dissociation of adsorbed CH3F into CH3* and F* on Si-terminated TaSi2(10-12)
functional: harmonic transition-state theory on r2SCAN+rVV10//rev-vdW-DF2
remark: the same calculation in rev-vdW-DF2 missed its lab check on barriers
log10 of the forward rate constant in s⁻¹ at 200 °C: 4.7
log10 of the forward rate constant in s⁻¹ at 300 °C: 6.0
log10 of the forward rate constant in s⁻¹ at 400 °C: 6.9
log10 of the reverse rate coefficient in s⁻¹ per surface site at 300 °C, for unit coverages of the reacting species: -12.4
base-10 logarithm of the reactive sticking coefficient at 300 °C: -6.1

EtOH adsorbed on bare AlN(10-10), molecularly adsorbed at 1.08 per nm²
functional: r2SCAN+rVV10
remark: at best metastable, as a reacted form is lower in r2SCAN+rVV10
distortion energy of the surface on adsorption: 0.12 eV
adsorbate deformation energy: 0.10 eV
interaction energy between the deformed adsorbate and the deformed surface: -1.97 eV
nonlocal vdW term of the adsorption energy: -0.25 eV

isolated neutral Si–Nb diatomic system, energy: CM frame, scattering: classical, potential: repulsive part, state: lowest found
functional: scalar-relativistic PBE0
remark: not checked against measurements
σMT(E = 100 eV): 3.79 Å²
σMT(E = 300 eV): 2.26 Å²
σMT(E = 1000 eV): 1.09 Å²
σMT(E = 3000 eV): 0.518 Å²

[Al(C4H5NO4)(H2O)3]⁺ in aqueous solution, octahedral, singlet, ligand bound by 1 amine N and 2 carboxyl O; ligand, in any protonation state: iminodiacetate
functional: B3LYP-D4/C-PCM with no outer waters
largest harmonic vibrational wave number ν̃: 3806 cm^-1

InGaZnO4 in P2/m, vacancy–Sn defect pair (Va_O–Sn_Ga), cation-ordered structure, O site coordinated by 1 Ga + 3 In, average distance 2.15 Å, total magnetic moment 0 μB for q = +3 and 1 μB for q = +2, metastable configuration for q = +2
functional: HSE06
remark: one charge is never the lowest (negative U); the pair isn't bound at some charges; such energies were too low in their lab check
E_abs for electron photoemission to the conduction band from q = +2 (vertical): 2.91 eV
vertical photoluminescence energy for hole capture at charge +2: 0.11 eV

SiMe2(NMe2)2 adsorbed on amorphous SiO2 with 4.1 OH per nm², molecularly adsorbed at 0.69 per nm²
functional: r2SCAN+rVV10
remark: one small patch, and a learned potential made the glass; the surface is metastable, as it has a lower form
total Bader charge summed over the adsorbate atoms, net of nuclear charge: 0.17 e
shift in the local vacuum level above the surface upon adsorption: -0.83 eV

reaction Ti(cyclo[CCHCHCHCH])(N(CH3)2)3* → Ti(N(CH3)2)3* + cyclo[CCHCHCHCH]* on Si-terminated TiSi(210) (axes b < c < a)
functional: harmonic transition-state theory on rev-vdW-DF2
remark: this method missed its lab check on barriers
log10 of the forward rate constant in s⁻¹ at 200 °C: 1.9
log10 of the forward rate constant in s⁻¹ at 300 °C: 3.7
log10 of the forward rate constant in s⁻¹ at 400 °C: 4.9
log10 of the reverse rate coefficient in s⁻¹ per surface site at 300 °C, for unit coverages of the reacting species: -0.4

gaseous N2H2, name: diazene
functional: ωB97M-V//ωB97X-D3(BJ)
energy change of the cation on relaxation from the neutral geometry: -0.66 eV

Cl/Ge(100)-(2×1) with Cl-Ge-Ge-Cl dimers, etch step (*Ge)2(*GeCl)GeCl + HF(g) → (*Ge)2GeClF + *GeHCl (HF breaking the Ge-Ge dimer bond), A_cell = 1.28 nm²
functional: transition-state theory on r2SCAN+rVV10
remark: this method missed its lab check on barriers
log10 of the reaction rate per free site in s⁻¹ from the gas phase at 1 Torr and 25 °C: -16.9
log10 of the reaction rate per free site in s⁻¹ from the gas phase at 1 Torr and 250 °C: -8.3
log10 of the reaction rate per free site in s⁻¹ from the gas phase at 1 Torr and 600 °C: -3.7
log10 of the rate constant in s⁻¹ for reaction from the adsorbed state at 25 °C: -11.4
log10 of the rate constant in s⁻¹ for reaction from the adsorbed state at 250 °C: -1.1
log10 of the rate constant in s⁻¹ for reaction from the adsorbed state at 600 °C: 4.4

amorphous oxide with a metal composition of In:Ga:Zn = 1:2:1, O atom (bonded to 2 Ga and 1 Zn; 3.34 Å from the defect) at an O vacancy holding one H (charge -1; as H on metal; the missing O was bonded to 3 In and 1 Ga; nearest metals Ga at 2.3 Å, In at 2.3 Å, In at 2.4 Å, In at 2.5 Å and Zn at 3.1 Å)
functional: HSE06 on r2SCAN geometries
remark: such values missed their lab check; a learned potential made the glass; it may ionize in a larger cell; metals trap two of the electrons, and in HSE06 such forms are almost never as stable as charge +1; includes a lasting rearrangement of the glass
C_Q (e²qQ/h) of ¹⁷O: 5.53 MHz

manganese solute at the Σ3[1-10](111) symmetrical tilt grain boundary in body-centered cubic molybdenum, minimum-energy interstitial configuration, one solute per 0.69 nm²
functional: r2SCAN
remark: this method missed its lab check
solute segregation energy, referenced to a substitutional site in bulk Mo (negative values favour segregation): -0.22 eV

CH3C(O)OOH + SiH(GeH3)(SiH3)2 → CH3COOH + SiH(SiH3)2(OGeH3) (in water), undissociated species, c = 1 mol/L, pure H2O as implicit solvent only
functional: r2SCAN-D4/SMD//B3LYP-D4
remark: checked against only a few measurements
Gibbs free energy of reaction at 25 °C: -386.9 kJ mol⁻¹

the gas-phase reaction BiF3 + NH3 → BiF2(NH2) + HF
functional: ωB97M(2)//PBE0-D3(BJ)
remark: not checked against measurements
ΔH(298 K) of reaction: 57.7 kJ mol⁻¹

Au in Fm-3m, coherent (111) twin boundary, 3% compressive strain normal to the plane, including the work done against the constant normal stress
functional: r2SCAN
remark: rough
normal displacement across the fault (positive for expansion): 0.03 Å

F-43m SiGe containing 8.7×10²⁰ cm⁻³ of N_Si defects (3.7% of Si sites), ordered alloy, periodic dopants in charge state q = 0, undoped lattice parameters from r2SCAN, w/o SOC
functional: HSE06 on r2SCAN geometries
remark: not checked against measurements; one dopant per cell can't show mixed charge states
number of mobile carriers per dopant in the bands of the host: 0.00

anatase TiO2 with 1 Sn for Ti in 8 formula units, (101) film at -2% biaxial strain, space group Cm, the ideal anatase cell's axes, single domain at 0 K and fixed strain
functional: r2SCAN+rVV10 with PBEsol's Born charges and ε∞
remark: this method missed its lab check
isotropic average of the static dielectric tensor: 39.4
static out-of-plane permittivity: 58.4
static κ along the a axis: 57.8
b-axis static k value: 37.6
static εr along c: 22.8

gaseous Se(SMe)2, name: bis(methanethiolato)selenium
functional: B2GP-PLYP-D3(BJ)//ωB97X-D3(BJ)
remark: not checked against measurements
first vertical ionization energy: 8.60 eV
IE_ad: 7.96 eV
electron affinity (adiabatic): 0.79 eV
anion VDE: 2.00 eV

interstitial H near the interface of nitrided SiO2 on 4H-SiC(11-20), 1.5 Å into the amorphous SiO2 from interface 2, bonded to 1 N at charge +1, bonded to 1 Si at charge -1
functional: HSE06
remark: one site in one model; one charge is only metastable; the defect moves or rebonds away from this site; its depth differs with its charge; this method missed its lab check
defect level (+1/0) above EV of 4H-SiC: 3.54 eV
+1/0 charge-transition level with respect to the 4H-SiC CBM, positive below it: -0.40 eV
(+1/0) charge transition level above the a-SiO2 VBM: 6.13 eV
CTL (+1/0) depth below the a-SiO2 CBM: 1.34 eV

baddeleyite-type HfO2, Ti in an interstitial position, N↑ − N↓ equivalent to 0 μB at q = +4 and 1 μB at q = +3
functional: HSE06
remark: from an extrapolated curve; such barriers missed their lab check, and real ones can be far lower
classical barrier for electron capture at charge state +4 (configuration-coordinate diagram): 1.82 eV

OsOCl2 + O⁻ channel of DEA to gaseous OsO2Cl2
functional: PBE0-D3(BJ)//ωB97X-D3(BJ)
remark: not checked against measurements
thermochemical threshold at 0 K: 3.29 eV

surface step CH2C(C)CH2* + O* → CH2C(C)CH* + OH* on the (10-15) face of ruthenium
functional: harmonic transition-state theory on r2SCAN+rVV10//rev-vdW-DF2
remark: the same calculation in rev-vdW-DF2 missed its lab check on barriers
200 °C forward rate constant per site at unit coverages, log10(k/s⁻¹): -7.6
300 °C forward rate constant per site at unit coverages, log10(k/s⁻¹): -4.0
400 °C forward rate constant per site at unit coverages, log10(k/s⁻¹): -1.5
log10 of the reverse rate coefficient in s⁻¹ per surface site at 300 °C, for unit coverages of the reacting species: 4.0

gas-phase dissociation GeMeF⁻ → GeMe⁻ + F
functional: ωB97M-V//ωB97X-D3(BJ)
remark: not checked against measurements
dissociation energy (T = 0 K): 5.32 eV

polar orthorhombic (Pca21) ZrO2 with Sr on 3.12% of the cation sites and compensating vacancies on 1.56% of the O sites, film orientation (111), biaxial strain -2%, one Zr31SrO63 SQS, switching path: uniform, polar ↔ spacer layer swap
functional: HSE06 on r2SCAN+rVV10 geometries
theoretical band-gap energy (at the transition state): 5.17 eV

bare CoSi2(111), ending in a Si-Co-Si trilayer, MoO2Cl2 adsorbed, 1.10 nm² cell
functional: transition-state theory on rev-vdW-DF2//r2SCAN+rVV10
remark: not checked against measurements; the adsorbed molecule has a nearly broken bond
molecular desorption activation energy from the local Arrhenius slope at 250 °C: 2.65 eV
base-10 logarithm of the rate constant for desorption of the intact molecule in s⁻¹ at 150 °C: -12.7
base-10 logarithm of the rate constant for desorption of the intact molecule in s⁻¹ at 250 °C: -6.7
base-10 logarithm of the rate constant for desorption of the intact molecule in s⁻¹ at 350 °C: -2.6
base-10 logarithm of the rate constant for desorption of the intact molecule in s⁻¹ at 450 °C: 0.4